{"formula": "SiC (carborundum)", "sg": "Pnnm, #58", "measured": "SiC (4H, P63mc): band gap 3.2 eV (indirect)", "xc": "GW (G0W0 from r2SCAN)", "calculated band gap [eV]": 3.61}
{"formula": "BaCrTeO6", "sg": "C2, #5", "xc": "DFT (r2SCAN)", "modulus of elasticity in shear [GPa]": 38, "Young's modulus [GPa]": 101}
{"formula": "YAlTeO6 (2-1-12)", "sg": "P312, #149", "xc": "DFT (r2SCAN)", "specific surface energy [J/m2]": 1.49}
{"formula": "TiNbO4(OH)", "sg": "Pnma, #62", "xc": "r2SCAN+rVV10", "thermal-conductivity-weighted median phonon mean free path at 300 K from r2SCAN BTE calculations [nm]": 15.4, "Tr(κL)/3 of the isotopically pure material at 300 K (BTE, r2SCAN functional) [W/(m·K)]": 3.76, "four-phonon contribution to the total scattering rate of heat-carrying phonons at 300 K (BTE, r2SCAN) [%]": 10.8, "largest eigenvalue of κ_lat (r2SCAN, phonon BTE, T = 300 K) [W/(m·K)]": 6.95}
{"formula": "Ho3AsSeS", "sg": "Imm2, #44", "xc": "r2SCAN+rVV10", "E_f [eV/atom]": -2.09}
{"formula": "Tl2La2Ag4ThTe8", "sg": "C2/m, #12", "xc": "DFT (r2SCAN)", "bulk elastic modulus [GPa]": 29}
{"formula": "Mg3TeO6 (magnesium orthotellurate)", "sg": "Ia-3, #206", "xc": "r2SCAN with the gap of HSE06, with independent particles", "largest principal value of the long-wavelength refractive index n∞": 1.77, "single-oscillator energy E0 [eV]": 10.7}
{"formula": "Si2(CN2)N2", "sg": "Aea2", "xc": "PBE0", "E_f [eV/atom]": -0.69}
{"formula": "MnV5O12", "sg": "P2/c, #13", "xc": "r2SCAN+U", "maximum local magnetic moment [Bohr magnetons]": 4.03, "volume magnetization μ0M [T]": 0.52, "E(lowest non-FM order) − E(FM) [meV per magnetic atom]": 9}
{"formula": "BiRh2AsTe2", "sg": "P2_1, #4", "xc": "r2SCAN+rVV10", "bulk elastic modulus [GPa]": 118}
{"formula": "ScAu2Sn", "sg": "Fm-3m, #225", "xc": "DFT (r2SCAN)", "cell volume per atom [Å³/atom]": 19.6}
{"formula": "CaIn4Se7", "sg": "C2", "case": "(111) surface", "xc": "DFT (r2SCAN)", "remark": "perhaps lowered by a distortion", "specific surface energy [J/m2]": 0.41}
{"formula": "Mg4HgCd3", "sg": "I4/mmm, #139", "xc": "DFT (r2SCAN)", "net spin moment [μ_B/atom]": 0.00}
{"formula": "LiW2O6", "sg": "P4_2/mnm, #136", "xc": "DFT (r2SCAN)", "maximum local magnetic moment [Bohr magnetons]": 0.07, "volume magnetization μ0M [T]": 0.03, "Fermi-level spin polarization magnitude [%]": 23}
{"formula": "Rb2Sn2O3", "sg": "R-3m, #166", "case": "wavelength: 580, thickness: 600, diameter: 10, bias: 0.5, gap: G0W0, bands: semilocal", "xc": "G0W0 from r2SCAN, with r2SCAN's spin-orbit correction", "calculated photodiode band gap [eV]": 2.33}
{"formula": "YMg(CN2)N", "sg": "R3m, #160", "xc": "DFT (r2SCAN)", "ρ_calc [g cm⁻³]": 3.65, "decomposition energy (negative if stable) [meV/atom]": 75, "cohesive energy (E_coh) [eV/atom]": 5.72}
{"formula": "C22H3", "sg": "P-1, #2", "xc": "r2SCAN+rVV10", "modulus of elasticity in shear [GPa]": 109, "Young's modulus [GPa]": 261}
{"formula": "kesterite CZGS", "xc": "hybrid DFT (HSE06)", "net spin moment [μ_B/atom]": 0.00}
{"formula": "BaBe2As2", "sg": "I4/mmm, #139", "case": "temperature: 300", "xc": "r2SCAN+rVV10", "phonon thermal conductivity along the c axis at 300 K from r2SCAN Boltzmann transport calculations [W/(m·K)]": 3.94}
{"formula": "Pb4Cu2Se3S2", "sg": "C2/m, #12", "xc": "r2SCAN with the gap of HSE06, with independent particles", "Im(ñ) of the film at 365 nm": 2.41, "refractive index n of the film at 365 nm": 4.43}
{"formula": "MgBeF4 (110)", "sg": "Cmcm, #63", "xc": "r2SCAN+rVV10", "specific surface energy [J/m2]": 0.72}
{"formula": "Al2SeS2", "sg": "P3m1, #156", "case": "temperature: 300", "xc": "r2SCAN+rVV10", "phonon thermal conductivity along the c axis at 300 K from r2SCAN Boltzmann transport calculations [W/(m·K)]": 2.19}
{"formula": "Li2ZnTiO4", "sg": "I-42m, #121", "case": "temperature: 300", "xc": "r2SCAN+U", "maximum directional κL at 300 K from the r2SCAN+U phonon Boltzmann transport equation [W/(m·K)]": 22.24, "directionally averaged isotopically pure lattice thermal conductivity κ_lat at 300 K from the Boltzmann transport equation with r²SCAN+U [W/(m·K)]": 20.28, "Γ_4ph/Γ_total of heat-carrying phonons at 300 K (r2SCAN+U, BTE) [%]": 6.2, "phonon mean free path at 50% cumulative lattice thermal conductivity at 300 K (BTE, r2SCAN+U) [nm]": 57.9, "lattice thermal conductivity along the a axis at 300 K from the Boltzmann transport equation with r2SCAN+U [W/(m·K)]": 22.24, "κ_lat,b (300 K, BTE, r²SCAN+U) [W/(m·K)]": 22.24}
{"formula": "ScAsO4 (scandium orthoarsenate)", "sg": "I4_1/amd, #141", "case": "temperature: 300", "xc": "Boltzmann equation in PET-MAD, on a structure that the potential relaxed and DFT didn't", "Tr(κL)/3 at 300 K (BTE, ML interatomic potential) [W/(m·K)]": 10.53, "MLIP-BTE lattice thermal conductivity κL in the best-conducting direction at 300 K [W/(m·K)]": 13.19, "smallest eigenvalue of κ_lat (ML potential, phonon BTE, T = 300 K) [W/(m·K)]": 9.20, "ratio of maximum to minimum directional lattice thermal conductivity at 300 K from the Boltzmann transport equation with a machine learning interatomic potential": 1.43, "directionally averaged lattice thermal conductivity κL of the isotopically pure crystal at 300 K from the phonon BTE with an ML potential [W/(m·K)]": 10.55, "MLIP-BTE average phonon linewidth normalized by frequency at 300 K [%]": 1.57}